GGA-PBEsol run on Nb₃CrN₄ in Imm2, at 3 GPa finished: density of states at the Fermi level = 0.367 states/eV per atom
GGA-PBEsol run on CsCl-type RbBr in Pm-3m, +0.75% uniaxial strain along [110] finished: energy relative to the unstrained cell = 0.081 meV/atom, uniaxial stress, positive in tension = 0.161 GPa
GGA-PBEsol run on TaInSe2 in P-6m2 finished: volume = 23.0 Å³/atom
GGA-PBEsol run on VSe2, sheet, +1% uniaxial strain along a shortest lattice vector (remark: not the ground state) finished: energy relative to the unstrained cell = 0.715 meV/atom, uniaxial stress, positive in tension = 0.777 N/m
r²SCAN run on B₆PN₅ in P31m finished: mean electron mass = 0.40 m_e
LDA run on BaO in P4/nmm finished: calculated smallest direct gap = 3.439 eV; vs experimental value: BaO (NaCl type, Fm-3m): smallest direct gap 3.98 eV (single crystal, 2 K, direct gap at X point)
GGA-PBEsol run on InAuO in P4/mmm finished: energy of formation = 0.01 eV/atom
GGA-PBE run on B2 HfRu finished: elastic constant C44 = 78.17 GPa, Poisson's ratio (Hill average) = 0.294, longitudinal speed of sound in a polycrystal = 4.941 km/s, transverse speed of sound in a polycrystal = 2.668 km/s, elastic Debye temperature = 343.6 K
LDA run on Mg₅HgTe₆ in P3m1 finished: energy of formation = -0.72 eV/atom
MACE-MPA-0 (machine-learned potential) run on Pb4SSe2Te in Pmm2 finished: lowest optical phonon at the zone centre (negative if imaginary) = -65.47 cm⁻¹
r²SCAN run on Ni₃CuAl₄ in R-3m, +2% biaxial strain in the (0001) plane, other dimensions held finished: density of states within about 0.2 eV of the Fermi level = 0.335 states/eV per atom
MACE-MPA-0 (machine-learned potential) run on ZrNb₂H₄ in I4₁/a finished: energy of formation = -0.41 eV/atom